TiPd7 in I4/mmm, no. 139 | DFT-HSE06 | V/N 14.8 Å³ per atom
Sr4Te3 in R-3m, no. 166 | DFT-r2SCAN | unit-cell edge length a 4.674 Å | c lattice constant 46.04 Å | calculated density 4.194 g/cm3 | mean nearest-neighbour (NN) spacing 3.333 Å | d_min(Te–first shell) 3.328 Å | largest Te–ligand distance in the first coordination shell 3.345 Å
GaBAl4N6 in Cm, no. 8 | DFT (LDA) | CBM effective mass 0.38 m0
Ca2As3PN8 in P1 | BEEF-vdW | heat of formation -0.15 eV atom⁻¹
Zr4GaGeC2 in P-6m2, on the lattice of Zr4GaSnC2 | DFT-r2SCAN | calculated E_g 0.00 eV
Pd5Ge in C2/m | BLYP | V/N 16.5 Å³ per atom
ScNiC2 in Amm2, no. 38 | SevenNet-l3i5 (machine-learned potential) | V/N 10.7 Å³ per atom
Cs8AsPI2 in C2/m, no. 12 | DFT (LDA) (remark: doubtful: it includes the strain energy of another functional's geometry) | heat of formation -0.78 eV atom⁻¹
BaSr2Pb3Se6 in C2/m | PET-MAD-S 1.6 (machine-learned potential) | V/N 31.2 Å³ per atom
Cu2ZnSiO4 in C2/m, no. 12 | r²SCAN-L (remark: doubtful: it includes the strain energy of another functional's geometry) | heat of formation -1.54 eV atom⁻¹
CdLaYAl in F-43m, no. 216 | DFT-PBEsol | elastic tensor component C44 48.71 GPa | Poisson's ratio (Voigt–Reuss–Hill average) 0.280 | longitudinal wave speed c_L in a polycrystal 4.116 km/s | v_t (polycrystal) 2.275 km/s | θ_D from elastic constants 254.7 K
SrMgAl3 in I-4m2, no. 119 | DFT-HSE06 | DOS within ~0.2 eV of E_F 0.225 states/eV per atom | G_VRH 39.33 GPa | polycrystalline Young's modulus (Hill) 93.75 GPa | elastic tensor component C11 86.33 GPa | elastic tensor component C12 32.18 GPa | elastic tensor component C13 27.52 GPa
wurtzite-derived Mg2PN3, +2% equibiaxial strain in (100) | DFT-HSE06 | calculated E_g (direct) 5.754 eV
ordered SnS0.25Se0.25Te0.5 in R3m, no. 160, +3.6% equibiaxial strain in (11-20) | SOGGA (remark: doubtful: the cells may differ in a second way, such as a distortion that only some of them made, so their differences needn't come from the stated change) | strain-induced change in total energy 18.25 meV/atom
Ti4MoCo3 in P4/mmm | DFT-r2SCAN (remark: without LO-TO splitting) | highest Γ-point phonon frequency 333 cm⁻¹
Sb2CrO2Se3 in I4/mmm, no. 139 | DFT-r2SCAN | DOS within ~0.2 eV of E_F 0.552 states/eV per atom | spin polarization near the Fermi level 26.65 % | largest on-site spin moment 3.102 μB